AlNbO4 (F-43m, No. 216) by DD-r2SCANH → calculated band gap 9.27 eV
β-MoSi2 (P6222), +3.6% shear strain between [1-100] and [0001] by PBEsol0 → calculated band gap 1.16 eV
In3Ga2P2Sb3 (C2, No. 5), (010)-plane biaxial strain: -1.6% by LMBJ → calculated band gap 0.90 eV
Pb2Sn2TeSSe2 (Pm, No. 6) by HISS → calculated band gap 0.29 eV
RaO (P63/mmc) by r2SCAN-L → calculated band gap 2.34 eV
Nb3Ta4Mo (P4/mmm) by WC → calculated band gap 0.00 eV
SnPtS2Se2 (P-3m1, No. 164), (0001)-plane biaxial strain: -2% by HSE06+D3(BJ) → calculated band gap 0.85 eV
CdHg3SeS2Te (Cm, No. 8) by HSE12+SOC → calculated band gap 0.50 eV
Ag2PbSeTe2 (Cmc21) by LDA → calculated band gap 0.00 eV
Sc3In4Si2 (P-62m, No. 189) by HSE06 → calculated band gap 0.00 eV
BiSb3Se6 (Pm) by HSE06+D3(BJ) → calculated band gap 0.51 eV
Na3ClBr2 (P-3m1, No. 164), at 0.5 GPa by HSE06 → calculated band gap 5.56 eV
HgCd3O4 (Pmmm) by optB88-vdW → calculated band gap 0.00 eV
Bi3O4Br (P4/mmm, No. 123) by LDA → calculated band gap 0.75 eV
K2CaCdSb2 (P-4m2, No. 115), ε = +2.4% along [100], all other strain components zero by r²SCAN → calculated band gap 1.02 eV
MnV2S4 (P-1, No. 2) by HSE06 (remark: not the ground state) → calculated band gap 0.00 eV
ZrSn2S5Se (P3m1, No. 156) by mTASK → calculated band gap 1.38 eV
SrCaTe2 (P4/mmm) by PBEsol → calculated band gap 1.45 eV
LuTe (P-6m2, No. 187) by LDA → calculated band gap 0.00 eV
ScZr3N (Pm-3m, No. 221) by HSE06 → calculated band gap 0.00 eV
Y2PtTe (R3m, No. 160) by PBEsol → calculated band gap 0.00 eV
Au2SbAsS4 (P1, No. 1), (010)-plane biaxial strain: -2% by TASK → calculated band gap 1.88 eV
CdPtF6 (R-3, No. 148) by HSE06 → calculated band gap 4.43 eV
ScInN2 (Cmmm, No. 65) by evGW0@r2SCAN → calculated band gap 2.04 eV